First-principles data

Calculations on dicobalt boride (I4/mcm, tetragonal) with BEEF-vdW, with its ensemble's spread yield an enthalpy of formation of -0.20 eV/atom. Calculations on IrS2 (Pnma) with HSE06 yield a calculated bandgap energy of 1.39 eV. Experiment gives IrS2 (Pnma) an optical gap of 0.9 eV (298 K).